DFT results

## Tl3AgBe2F8 (P-3m1)
r2SCAN results
electron effective mass m*: 0.62 mₑ

## orthorhombic KAg$_{2}$Cl$_{3}$ (Cmcm)
r²SCAN+rVV10 shifted to the HSE06 gap results
direct-transition absorption onset at α = 1 × 10⁴ cm⁻¹: 3.72 eV
calculated blueshift of the absorption onset from the bandgap: 0.40 eV
direct-transition absorption onset at α = 10 × 10⁴ cm⁻¹: 5.11 eV
coefficient of direct absorption for 589 nm light: 0.00 per μm
limiting efficiency of a 0.5-micrometre-thick solar cell based on the direct absorption spectrum: 0.5 %

## tetragonal TiIrPt$_{2}$ (P4/mmm)
r2SCAN results
G: 149 GPa
Young's modulus E: 381 GPa
Poisson ratio (ν): 0.27
density: 17.8 g cm⁻³
bulk modulus (K): 282 GPa
A$_{U}$: 0.26

## monoclinic MgMn$_{3}$(P$_{2}$O$_{7}$)$_{2}$ (P2$_{1}$/c)
r²SCAN+U results
Mg-site V$_{zz}$: 3.09 ×10²¹ V/m²
magnesium electric field gradient (EFG) asymmetry parameter: 0.17
magnitude of the Mg quadrupole coupling constant: 14.9 MHz
highest nuclear quadrupole resonance frequency of magnesium: 4.44 MHz

## hexagonal ZrMnSn (P6$_{3}$/mmc)
r2SCAN results
ρλ product along the least favorable axis: 22.9 ×10⁻¹⁶ Ω m²
current spin polarization: 12 %

## orthorhombic Mn$_{3}$Pd$_{4}$Pt (Cmmm)
r2SCAN results
ħω_p: 4.43 eV
v$_{F}$,rms: 5.44 ×10⁵ m/s
ρ$_{0λ}$ product: 15.4 ×10⁻¹⁶ Ω m²
smallest principal plasma frequency: 4.14 eV
maximum Drude plasma frequency: 4.58 eV
ρ$_{0λ}$ along the best axis: 14.9 ×10⁻¹⁶ Ω m²

## triclinic C$_{7}$H$_{3}$Br$_{2}$NO (P$\bar{1}$)
r²SCAN+rVV10 results
N 2p orbital occupancy per atom: 3.5
VBM-referenced center of mass of the occupied N 2p partial DOS: -3.23 eV
Br 4p orbital occupancy per atom: 5.0
VBM-referenced center of mass of the occupied Br 4p partial DOS: -2.44 eV

## Sr4Ta2O9 (Pbcn)
r2SCAN results
electron effective mass m*: 0.73 mₑ

## tetragonal K$_{2}$CoNpO$_{6}$ (I4/mmm)
r²SCAN+U results
energy above hull (E$_{hull}$): 102 meV atom⁻¹
density: 5.44 g cm⁻³
DFT+SOC formation energy: -2.208 eV per atom

## Ca6GaN5 (P63/mcm)
r2SCAN results
K/G: 2.31
longitudinal acoustic velocity: 6.39 km/s
transverse sound velocity: 3.35 km/s
Debye velocity: 3.74 km/s
Debye temperature: 431 K
κ$_{ph}$,min: 1.1 W/(m·K)

## tetragonal PbTe$_{3}$ (P4/mmm)
HSE06 results
calculated band-gap energy: 0.0 eV

## tetragonal ordered LiMg$_{0.5}$Zn$_{0.5}$PdGa (P$\bar{4}$m2)
r2SCAN results
mean Li Bader volume: 3.3 Å3
mean Mg Bader volume: 6.1 Å3
mean Pd Bader volume: 24.6 Å3
mean Zn Bader volume: 15.1 Å3
mean Ga Bader volume: 19.3 Å3

## monoclinic Ba$_{6}$Ag$_{2}$Au (P2$_{1}$/c)
r2SCAN results
NN Ba–Au separation: 3.18 angstrom
NN Ba–Ag separation: 3.43 angstrom

## C6H8Cl4N4Pd (P21/c)
r²SCAN+rVV10 results
K/G: 2.48
longitudinal acoustic velocity: 4.02 km/s
transverse sound velocity: 2.06 km/s
Debye velocity: 2.31 km/s
Debye temperature: 301 K
κ$_{ph}$,min: 0.87 W/(m·K)

## tetragonal Au$_{4}$InSn$_{2}$Bi (I4/mmm)
r2SCAN results
ħω_p: 8.10 eV
v$_{F}$,rms: 12.1 ×10⁵ m/s
ρ$_{0λ}$ product: 9.61 ×10⁻¹⁶ Ω m²
smallest principal plasma frequency: 8.09 eV
maximum Drude plasma frequency: 8.11 eV
ρ$_{0λ}$ along the best axis: 9.39 ×10⁻¹⁶ Ω m²

## orthorhombic YPtZn$_{4}$ (Cmcm)
r2SCAN results
electronic DOS at the Fermi energy: 0.45 per eV per atom

## AgGaSeS (Cc)
r²SCAN shifted to the HSE06 gap results
refractive index extrapolated to infinite wavelength: 2.55
optical dielectric constant: 6.50
real part of the complex refractive index at 589 nm: 2.85
birefringence in the long-wavelength limit: 0.081
birefringence Δn at 589 nm: 0.136
direct-transition absorption onset at α = 1 × 10⁴ cm⁻¹: 1.94 eV

## MgZrNiRh (F-43m)
r2SCAN results
ħω_p: 5.20 eV
v$_{F}$,rms: 5.14 ×10⁵ m/s
ρ$_{0λ}$ product: 9.67 ×10⁻¹⁶ Ω m²

## trigonal CaLaZn$_{2}$Si$_{2}$ (P$\bar{3}$m1)
r2SCAN results
Si-site V$_{zz}$: -0.53 ×10²¹ V/m²
silicon electric field gradient (EFG) asymmetry parameter: 0.00

## triclinic Sr$_{16}$V$_{12}$O$_{39}$ (P1)
r²SCAN+U results
energy above hull (E$_{hull}$): 0.0 meV atom⁻¹
density: 5.24 g cm⁻³

## CePd2Zn3 (P6/mmm)
r2SCAN results
NN Pd–Zn separation: 2.64 angstrom
NN Ce–Pd separation: 3.09 angstrom

## Ba2Pd4GaSn (P-3m1)
r2SCAN results
magnitude of the Ga quadrupole coupling constant: 41.9 MHz
highest nuclear quadrupole resonance frequency of gallium: 21.0 MHz
Sn-site V$_{zz}$: 15.2 ×10²¹ V/m²
tin electric field gradient (EFG) asymmetry parameter: 0.00

## LiRh2Ge (Fm-3m)
r2SCAN results
interband imaginary permittivity ε″ at 3 eV: 9.9
interband imaginary permittivity ε″ at 5 eV: 6.9

## monoclinic Ca$_{3}$Pd$_{7}$Si$_{4}$ (C2/m)
r2SCAN results
energy width ΔE of the hyperbolic window: 0.00 eV
mean ε2 over 800–2500 nm (interband only, no Drude term): 42